Calculated properties

orthorhombic Ta2Ba3S7 (space group Cmmm, no. 65) by r2SCAN+rVV10 -> electrons per atom (filled shells, Ba 5p) 6.0, band centre from the Fermi level (filled shells, Ba 5p) -13.96 eV, electrons per atom (filled shells, Ta 5d) 3.9, electrons per atom (filled shells, S 3p) 4.9, band centre from the Fermi level (filled shells, S 3p) -3.86 eV